Simulation summary

formula & space group & theory & result \\
\hline
Pd4 Sn6 Y1 & #121 & r²SCAN & ε″ (interband, 3 eV) 13; ε″ (interband, 5 eV) 6.6 \\
Ni2 Sb1 Sn1 Sr1 & #129 & r²SCAN & real part ε$_1$ of the complex permittivity for 633 nm light -4.2; Im(ε) at 633 nm 10 \\